DFT results

Zr4SnC2Te (space group P-6m2, No. 187) by r2SCAN -> cell volume per atom 18.2 A^3/atom